With HSE06, we obtain for substitutional technetium on the zirconium site in monoclinic ZrO2 (charge -1, spin 1, about C1 symmetry, nucleus: O with 2 Zr at 2.04 to 2.13 Å and 1 Tc at 2.10 Å, 2.1 Å from the atom with the most spin) a l = 1 component of the spin population in the atom's PAW sphere of 0.009 electrons.